DFT results

crystal & symmetry & case & experiment & functional & remark & result \\
\hline
GaBiTe2 & R-3m, #166 & - & - & hybrid DFT (HSE06) & - & calculated smallest direct gap 0.414 eV \\
zinc-blende MgSe & F-43m & +3% biaxial strain in the (001) plane & unstrained MgSe (zincblende, F-43m): band gap = 4.0 eV & DSH & - & calculated smallest direct gap 4.287 eV; median energy of the optical transitions 8.055 eV \\
ZnSnGePAs & P1, #1 & - & - & hybrid DFT (HSE06) & - & calculated smallest direct gap 0.683 eV \\
K2CuAuCl6 & I4/mmm & - & - & AM05 & doubtful: the result may owe much to the strain of another method's geometry & calculated smallest direct gap 0.665 eV \\
InGaAl8As4P6 & Pm & +0.75% biaxial strain in the (001) plane & - & hybrid DFT (HSE06) & - & calculated smallest direct gap 2.128 eV; energy relative to the unstrained cell 1.274 meV/atom; mean in-plane stress, positive in tension 1.439 GPa \\
In2Zn2O5 & P-3m1, #164 & on the lattice of Sc2Zn2O5 & - & evGW0@r2SCAN & - & calculated smallest direct gap 2.807 eV \\
GaB2As3 & P6_3mc, #186 & +1% biaxial strain in the (0001) plane & - & hybrid DFT (HSE06) & - & calculated smallest direct gap 0.846 eV \\
Hf4Ni4TlInSb2 & I-4, #82 & - & - & MN12-SX & - & calculated smallest direct gap 0.535 eV \\
C16H10ZnN4S4 & C2, #5 & - & - & r2SCAN+D3(BJ) & - & calculated smallest direct gap 2.940 eV \\
CaAu2GeS2Se2 & C2, #5 & - & - & HSE06+D3 & - & calculated smallest direct gap 2.208 eV; hole mass (harmonic mean over directions) 0.570 m_e \\
Sn2MgO3 & Pmn2_1, #31 & +2% biaxial strain in the (001) plane, other dimensions held & - & r2SCANh & - & calculated smallest direct gap 2.464 eV; median energy of the optical transitions 5.214 eV \\
ordered Mg0.125Zn0.875Te & I-42m, #121 & - & - & PBE0-1/3 & - & calculated smallest direct gap 3.385 eV \\